DFT results

Compound  System  Functional  Remark  Result
clean (0001) surface of ruthenium  reaction HfCl4 → HfCl3* + Cl* at a full inhibitor layer of benzaldehyde (bound by benzaldehyde → C7H5O* + ½ H2; 2.5 per nm²), 1.57 nm² periodic slab model  optB88-vdW//r2SCAN+rVV10  not checked against measurements; the inhibitors move aside, over an unknown barrier  transition-state energy (relative to the separated reactants) 0.03 eV; activation barrier (from the adsorbed state) 1.25 eV; shift of the transition-state energy by the inhibitor (inhibited less uninhibited surface, each at its best site) 2.27 eV; reaction energy (from the separated reactants to the adsorbed products) -0.83 eV
amorphous Si$_{3}$N$_{4}$ with surface densities of 4.3 NH$_{2}$ and 4.3 NH per nm²  reaction N-H* + HfCp(NMe2)3 → N-Hf(C5H5)(NMe2)2* + HNMe2 (HfCp(NMe2)3 = (cyclopentadienyl)tris(dimethylamido)hafnium) at a full inhibitor layer of benzenethiol (bound by PhSH + NH2* → C6H5S* + NH3; 3.4 per nm²), 1.16 nm² periodic slab model  rev-vdW-DF2//r2SCAN+rVV10  not checked against measurements; from a constrained structure, not a true saddle; its edge-sharing tetrahedra may be unusually reactive; one patch of a glass that a learned potential made; the slab has a lower form  transition-state energy (relative to the separated reactants) 6.64 eV; activation barrier (from the adsorbed state) 7.31 eV; shift of the transition-state energy by the inhibitor (inhibited less uninhibited surface, each at its best site) 6.94 eV
clean (110) surface of tungsten  reaction Mo(cht)(CO)3 → C10H7MoO3* + H* (by C-H scission; Mo(cht)(CO)3 = tricarbonyl(cycloheptatriene)molybdenum) at a full inhibitor layer of (dimethylamino)trimethylsilane (bound by SiMe3(NMe2) → SiC5H14N* + ½ H2; 2.0 per nm²), 1.48 nm² periodic slab model  optB88-vdW//r2SCAN+rVV10  not checked against measurements; the inhibitors move aside, over an unknown barrier  transition-state energy (relative to the separated reactants) 0.94 eV; activation barrier (from the adsorbed state) 1.74 eV; shift of the transition-state energy by the inhibitor (inhibited less uninhibited surface, each at its best site) 5.65 eV; reaction energy (from the separated reactants to the adsorbed products) -0.13 eV
amorphous HfO$_{2}$ with 6.7 OH/nm²  reaction O-H* + Hf(MeCp)2Me2 → O-Hf(MeCp)Me2* + MeCpH (Hf(MeCp)2Me2 = dimethylbis(methylcyclopentadienyl)hafnium) at a full inhibitor layer of (dimethylamino)trimethylsilane (bound by SiMe3(NMe2) + H* → SiC3H9* + C2H7N; 2.5 per nm²), less one molecule per cell,, 1.19 nm² periodic slab model  ωB97M-V//r2SCAN+rVV10  not checked against measurements; one patch of a glass that a learned potential made  transition-state energy (relative to the separated reactants) 1.70 eV; activation barrier (from the adsorbed state) 2.95 eV; shift of the transition-state energy by the inhibitor (inhibited less uninhibited surface, each at its best site) 1.61 eV; reaction energy (from the separated reactants to the adsorbed products) -0.74 eV; reaction energy (from the separated reactants to the separated products) -0.09 eV
dried amorphous SiO2, with strained, exposed Si and 1.4 free OH per nm²  reaction [C2H6N]* + MoCl5 → Cl* + [C2H6N]MoCl4 at a full inhibitor layer of (dimethylamino)trimethylsilane (bound by SiMe3(NMe2) → SiC3H9* + C2H6N*; 0.7 per nm²), 1.45 nm² cell  optB88-vdW//r2SCAN+rVV10  not checked against measurements; one patch of a glass that a learned potential made; the slab has a lower form  transition-state energy (relative to the separated reactants) 0.59 eV; activation barrier (from the adsorbed state) 1.72 eV; reaction energy (from the separated reactants to the adsorbed products) -0.85 eV; reaction energy (from the separated reactants to the separated products) -0.17 eV
amorphous TiO2 with 4.1 OH per nm²  reaction O-[C4H12NSi]* + Hf(NMe2)4 → O-Hf(NMe2)3* + [C4H12NSi]NMe2* (Hf(NMe2)4 = tetrakis(dimethylamido)hafnium) at a full inhibitor layer of bis(dimethylamino)dimethylsilane (bound by SiMe2(NMe2)2 + H* → SiC4H12N* + C2H7N; 2.0 per nm²), less one molecule per cell,, 1.46 nm² cell  r2SCAN+rVV10  not checked against measurements; from a constrained structure, not a true saddle; one patch of a glass that a learned potential made; the true top may be higher  transition-state energy (relative to the separated reactants) -0.19 eV; activation barrier (from the adsorbed state) 1.84 eV
bare Mo(110)  reaction Mo(NMe2)4 → Mo(NMe2)3* + NMe2* (Mo(NMe2)4 = tetrakis(dimethylamido)molybdenum) at a full inhibitor layer of acetylacetone (enol) (bound by Hacac → C5H7O2* + ½ H2; 3.3 per nm²), less one molecule per cell,, 1.54 nm² cell  rev-vdW-DF2//r2SCAN+rVV10  not checked against measurements; a structure isn't fully relaxed; from a constrained structure, not a true saddle  transition-state energy (relative to the separated reactants) 1.04 eV; activation barrier (from the adsorbed state) 1.87 eV; shift of the transition-state energy by the inhibitor (inhibited less uninhibited surface, each at its best site) 4.89 eV
amorphous Al2O3 with 7.2 OH per nm²  reaction O-[C3H9Si]* + Mo(NMe2)4 → O-Mo(NMe2)3* + [C3H9Si]NMe2 (Mo(NMe2)4 = tetrakis(dimethylamido)molybdenum) at a full inhibitor layer of (dimethylamino)trimethylsilane (bound by SiMe3(NMe2) + H* → SiC3H9* + C2H7N; 2.7 per nm²), less one molecule per cell,, 1.11 nm² cell  HSE06-D3(BJ)//r2SCAN+rVV10  not checked against measurements; an unconfirmed saddle; one patch of a glass that a learned potential made; the slab has a lower form  transition-state energy (relative to the separated reactants) 1.44 eV; activation barrier (from the adsorbed state) 2.45 eV